Calculated properties

formula; case; method; result
first transition state in the aqueous oxidation of the Si-Si bond of SiH(SiH3)F-SiH3 (a cluster model of silicon) by H2O2 with HF; "3 further explicit waters, etchant at 1 mol/L, its parts already together, multistep oxidation; at this point: Si-O forms and H transfer"; B3LYP-D4/C-PCM; "r(Si–Si_leaving) 2.352 Å; absolute value of the imaginary frequency 434 cm^-1; Si···O distance for the bond being formed 2.469 Å; bond angle between the attacking and departing groups 82 °"
third transition state in the aqueous cleavage of the Si-Si bond of SiH2-Si on an edge of a ten-atom cage cut from silicon and capped with H, as on a (100) face (a cluster model of silicon) by HF; "3 further explicit waters, etchant at 1 mol/L, associative path; at this point: H transfer"; B3LYP-D4/C-PCM; "r(Si–Si_leaving) 3.574 Å; absolute value of the imaginary frequency 536 cm^-1"
transition state in the aqueous cleavage of the Si-Si bond of Si(SiH3)(OH)2-SiH3 (a cluster model of silicon) by HF; "no further explicit waters, etchant at 1 mol/L, direct path with no adduct; at this point: Si-F forms, Si-Si breaks and H transfer"; B3LYP-D4/C-PCM; "r(Si–Si_leaving) 2.654 Å; absolute value of the imaginary frequency 1116 cm^-1; Si···F distance for the bond being formed 2.414 Å; bond angle between the attacking and departing groups 73 °"
intermediate in the aqueous oxidation of the Si-Si bond of SiH(OSiH3)(SiH3)-SiH3 (a cluster model of silicon's native oxide) by peracetic acid with HF; "3 further explicit waters, etchant at 1 mol/L, its parts already together, multistep oxidation; at this point: adduct"; B3LYP-D4/C-PCM; r(Si–Si_leaving) 2.364 Å